formula; case; functional; remark; result
a-InGaZnO₄ (cooling rate 3 K/ps); Zn atom (bonded to 4 O at 1.97 to 2.09 Å), defect-free, quenched sample 8; DFT (r2SCAN); "such values missed their lab check; a learned potential made the glass"; "nuclear quadrupole coupling constant C_Q of ⁶⁷Zn 34.3 MHz; EFG tensor asymmetry 0.41"
amorphous In-Zn-O with In:Zn = 1:1; "Zn atom (bonded to 4 O; 2.80 Å from the defect) at interstitial H (charge -1; as a hydroxyl; nearest metals Zn at 2.5 Å, In at 2.6 Å, In at 2.7 Å, Zn at 2.8 Å and In at 2.8 Å)"; HSE06 on r2SCAN geometries; "such values missed their lab check; a learned potential made the glass; it may ionize in a larger cell; metals trap two of the electrons, and in HSE06 such forms are almost never as stable as charge +1; includes a lasting rearrangement of the glass"; nuclear quadrupole coupling constant C_Q of ⁶⁷Zn 31.2 MHz
amorphous oxide with a metal composition of In:Ga:Zn = 1:1:4; "Zn atom (bonded to 4 O; 3.85 Å from the defect) at interstitial H (charge -1; as H on metal; nearest metals Ga at 1.6 Å, In at 2.2 Å, Zn at 2.5 Å, In at 3.4 Å and Ga at 3.5 Å)"; LAK on r2SCAN geometries; "such values missed their lab check; a learned potential made the glass; usually not the lowest form at this charge; includes a lasting rearrangement of the glass; the sign means little, as η is near 1"; nuclear quadrupole coupling constant C_Q of ⁶⁷Zn -18.7 MHz
amorphous oxide with a metal composition of In:Ga:Zn = 1:3:6; "Zn atom (bonded to 3 O; to 4 O without the defect; 2.20 Å from the defect) at an O vacancy (charge 0; the missing O was bonded to 1 Ga and 2 Zn; nearest metals Zn at 1.6 Å, Ga at 1.6 Å, Zn at 2.2 Å, Zn at 2.6 Å and Ga at 3.3 Å)"; LAK on r2SCAN geometries; "such values missed their lab check; a learned potential made the glass"; nuclear quadrupole coupling constant C_Q of ⁶⁷Zn 48.4 MHz
amorphous oxide with a metal composition of In:Ga:Zn = 2:1:1; Zn atom (bonded to 5 O at 1.96 to 2.48 Å), defect-free, quenched sample 1; HSE06 on r2SCAN geometries; "such values missed their lab check; a learned potential made the glass"; nuclear quadrupole coupling constant C_Q of ⁶⁷Zn -11.1 MHz
amorphous oxide with a metal composition of In:Ga:Zn = 3:1:1; "Zn atom (bonded to 4 O and 1 H; to 5 O without the defect; 1.87 Å from the defect) at an O vacancy holding two H (charge 0; as two H on metals; the missing O was bonded to 1 In and 3 Zn; nearest metals Zn at 1.9 Å, Zn at 2.1 Å, In at 2.1 Å, Zn at 2.8 Å and Zn at 3.3 Å)"; LAK on r2SCAN geometries; "such values missed their lab check; a learned potential made the glass"; nuclear quadrupole coupling constant C_Q of ⁶⁷Zn -21.8 MHz
amorphous Ga-Zn oxide (Ga:Zn = 1:5); "Zn atom (bonded to 5 O; 3.73 Å from the defect) at an O vacancy (charge 0; the missing O was bonded to 1 Ga and 2 Zn; nearest metals Ga at 1.6 Å, Zn at 1.7 Å, Zn at 2.4 Å, Zn at 2.8 Å and Zn at 2.8 Å)"; HSE06 on r2SCAN geometries; "such values missed their lab check; a learned potential made the glass"; nuclear quadrupole coupling constant C_Q of ⁶⁷Zn 19.5 MHz
amorphous In-Zn-O with In:Zn = 1:3; "Zn atom (bonded to 4 O; 2.85 Å from the defect) at an O vacancy holding two H (charge 0; as two H on metals; the missing O was bonded to 3 In and 1 Zn; nearest metals In at 2.1 Å, Zn at 2.1 Å, In at 2.2 Å, In at 2.6 Å and Zn at 2.9 Å)"; LAK on r2SCAN geometries; "such values missed their lab check; a learned potential made the glass; the sign means little, as η is near 1"; nuclear quadrupole coupling constant C_Q of ⁶⁷Zn -20.2 MHz
amorphous Ga-Zn-O with Ga:Zn = 1:2; "Zn atom (bonded to 4 O; 3.27 Å from the defect) at an O vacancy holding one H (charge +1; as H on metal; the missing O was bonded to 4 Zn; nearest metals Zn at 1.8 Å, Zn at 2.0 Å, Zn at 2.5 Å, Zn at 3.0 Å and Ga at 3.0 Å)"; HSE06 on r2SCAN geometries; "such values missed their lab check; a learned potential made the glass"; nuclear quadrupole coupling constant C_Q of ⁶⁷Zn 28.5 MHz
amorphous In-Ga-Zn oxide (In:Ga:Zn = 2:1:2); "Zn atom (bonded to 4 O; 3.97 Å from the defect) at an O vacancy (charge 0; the missing O was bonded to 1 In, 1 Ga and 1 Zn; nearest metals Ga at 1.6 Å, Zn at 1.6 Å, In at 2.0 Å, In at 3.5 Å and Ga at 3.6 Å)"; LAK on r2SCAN geometries; "such values missed their lab check; a learned potential made the glass"; nuclear quadrupole coupling constant C_Q of ⁶⁷Zn 15.5 MHz
amorphous oxide with a metal composition of In:Ga:Zn = 2:1:3; "Zn atom (bonded to 4 O; to 3 O without the defect; 2.67 Å from the defect) at interstitial H (charge +1; as a hydroxyl; nearest metals Zn at 2.3 Å, Zn at 2.3 Å, Zn at 2.7 Å, Zn at 2.7 Å and Ga at 2.8 Å)"; DFT (r2SCAN); "such values missed their lab check; a learned potential made the glass"; "nuclear quadrupole coupling constant C_Q of ⁶⁷Zn 35.7 MHz; EFG tensor asymmetry 0.72"
amorphous In-Zn-O with In:Zn = 1:2; "Zn atom (bonded to 4 O; to 5 O without the defect; 3.75 Å from the defect) at an O vacancy holding one H (charge -1; as H on metal; the missing O was bonded to 1 In and 3 Zn; nearest metals In at 1.9 Å, Zn at 1.9 Å, Zn at 2.3 Å, Zn at 2.4 Å and Zn at 3.6 Å)"; DFT (r2SCAN); "such values missed their lab check; a learned potential made the glass; it may ionize in a larger cell; metals trap two of the electrons, and in HSE06 such forms are almost never as stable as charge +1"; "nuclear quadrupole coupling constant C_Q of ⁶⁷Zn 34.2 MHz; EFG tensor asymmetry 0.33"
amorphous oxide with a metal composition of In:Ga:Zn = 1:1:2; Zn atom (bonded to 4 O at 1.93 to 2.04 Å) (the lower in coupling of 2 such), defect-free, quenched sample 4; r2SCAN with semicore states; "such values missed their lab check; a learned potential made the glass"; nuclear quadrupole coupling constant C_Q of ⁶⁷Zn -15.5 MHz
amorphous Ga-Zn-O with Ga:Zn = 2:1; "Zn atom (bonded to 4 O; 3.54 Å from the defect) at interstitial H (charge -1; as H on metal; nearest metals Zn at 1.7 Å, Zn at 1.8 Å, Zn at 1.9 Å, Ga at 3.1 Å and Ga at 3.5 Å)"; HSE06 on r2SCAN geometries; "such values missed their lab check; a learned potential made the glass; usually not the lowest form at this charge; includes a lasting rearrangement of the glass"; nuclear quadrupole coupling constant C_Q of ⁶⁷Zn 9.3 MHz
amorphous oxide with a metal composition of In:Ga:Zn = 1:2:1; "Zn atom (bonded to 4 O; 3.50 Å from the defect) at an O vacancy (charge +2; the missing O was bonded to 3 Ga; nearest metals Ga at 2.5 Å, Ga at 2.6 Å, Ga at 2.8 Å, Zn at 3.5 Å and Ga at 3.6 Å)"; DFT (r2SCAN); "such values missed their lab check; a learned potential made the glass; includes a lasting rearrangement of the glass; the sign means little, as η is near 1"; "nuclear quadrupole coupling constant C_Q of ⁶⁷Zn -12.7 MHz; EFG tensor asymmetry 0.93"
amorphous Ga-Zn-O with Ga:Zn = 1:1; "Zn atom (bonded to 4 O; 2.41 Å from the defect) at interstitial H (charge -1; as H on metal; nearest metals Ga at 1.6 Å, Zn at 2.4 Å, Ga at 3.0 Å, Ga at 3.2 Å and Zn at 3.3 Å)"; LAK on r2SCAN geometries; "such values missed their lab check; a learned potential made the glass; usually not the lowest form at this charge"; nuclear quadrupole coupling constant C_Q of ⁶⁷Zn 23.1 MHz